Simulation summary

TaVF (Cm, no. 8), (010) surface plane, 7.6 Å film; LDA; DOS near E_F (about ±0.2 eV) 0.663 states/eV per atom